First-principles data

compound & system & method & remark & phonon thermal conductivity at 300 K with mean free paths limited to 20 nm by boundary scattering [W m-1 K-1] & phonon thermal conductivity at 300 K with mean free paths limited to 100 nm by boundary scattering [W m-1 K-1] & phonon thermal conductivity at 300 K with mean free paths limited to 1000 nm by boundary scattering [W m-1 K-1] \\
\hline
3C-silicon carbide & iron on the silicon site, charge state -1, 5 unpaired electrons, free-carrier scattering neglected, defect concentration 1 × 10²⁰ cm⁻³ & HSE06 (partly with r²SCAN force constants) + T-matrix and Boltzmann transport & the same calculation in r2SCAN missed its lab check on dopants that give free carriers; the defect's scattering is probably a little low; leaves out scattering by the defect's spin or reorientation; may not be converged in the phonon mesh & 31.1 & 69.8 & 127 \\